Formula  System  Theory  Remark  Lower bound on log10 of the TiN(100):Si3N4 uptake-rate ratio at 150 °C  Upper bound on log10(r_TiN(100)/r_Si3N4) at 150 °C
bare TiN(100) versus amorphous Si3N4 with 4.3 NH2 and 4.3 NH per nm²  initial uptake of (2,4-dimethylpentadienyl)(ethylcyclopentadienyl)ruthenium after the inhibitor butanal (100 Pa; a full layer wherever it stays), precursor at 10 Pa  transition-state theory on rev-vdW-DF2//r²SCAN+rVV10 (no better than guessing on published processes)  this method missed its lab check on sticking probabilities; first steps on ideal surfaces, not a film's selectivity; one patch of a glass that a learned potential made; the limits are for a further step that takes 1 s or no time; the slab has a lower form; this approach missed its lab check on selectivity; uptake on Si3N4 may be too low; uptake on TiN(100) may be too low  -66.5  -59.2